Computed values

TlSb2O4Br in P4/mmm; PBEsol; hole conductivity effective mass (directional harmonic mean): 0.724 m_e; modulus of rigidity (Hill average): 36.54 GPa; Hill-averaged Young's modulus: 94.75 GPa; elastic tensor component C11: 163.4 GPa; elastic tensor component C12: 110.2 GPa
Sc3NiAu2 in P4/mmm; PBEsol; atomic volume: 18 Å^3/atom
Ga3AlN4 in I-42m, -1.5% uniaxial strain along [001]; PBEsol (remark: without LO-TO splitting); highest-frequency Γ mode without LO–TO splitting: 707 cm^-1
cesium trifluorostannate (CsSnF3) in R3c; r2SCAN+SOC; computed energy gap: 4.2 eV
GaAlP2 in P-4m2, -0.8% biaxial strain in the (110) plane; r2SCAN; lowest Γ-point phonon frequency excluding acoustic modes (imaginary reported as negative): 102.8 cm^-1; average κ_L at room temperature: 48.13 W/m·K; κ_L (⊥ c, 300 K): 54.54 W/m·K; c-axis lattice thermal conductivity at room temperature: 35.30 W/m·K; direction-averaged lattice contribution to the thermal conductivity at room temperature with every element isotopically pure: 49.59 W/m·K
Ca3S2Se in P-3m1, -1.2% biaxial strain in the (10-10) plane; PBEsol; E_strained − E_unstrained: 2.684 meV per atom; avg. in-plane stress (+ = tension): -1.461 GPa
LiYSe2 in R3m; PBEsol; electron band mass: 0.58 m_e
Ba3SiSe2S2O in Cm; r2SCAN+D3(BJ)-ATM (remark: doubtful); hole conductivity effective mass (directional harmonic mean): 0.756 m_e
LiYS2 in P-3m1; SOGGA; hole conductivity effective mass (directional harmonic mean): 0.520 m_e; modulus of rigidity (Hill average): 30.48 GPa; Hill-averaged Young's modulus: 75.66 GPa; elastic tensor component C11: 120.3 GPa; elastic tensor component C12: 35.60 GPa
BeZn3S2Te2 in Amm2; PET-OMat-S+D3(BJ) (machine-learned potential); Debye temperature from elastic constants: 295.7 K
Sr2RhGaN in P4/mmm; LDA; computed energy gap: 0.0 eV
TiWInC in P-6m2; PBEsol; computed energy gap: 0.0 eV